compound; system; theory; remark; trap depth E_c − E_t (-/2-) [eV]; trap level E_t − E_v (-/2-) [eV]
interstitial O in a-InGaZnO4 cooled at a rate of 3 K ps⁻¹; at a site where it rests at charge 0 as a peroxide ion, with O bonded to Ga at 1.98 Å, In at 2.39 Å, In at 2.48 Å, and O bonded to Zn at 2.09 Å, Zn at 2.12 Å, Ga at 2.13 Å; DFT-HSE06; "a learned potential made the glass; not checked against measurements, and a related check on crystals missed; a single hole may be bound too weakly; one site in one model; includes a lasting rearrangement of the glass"; 1.22; 1.43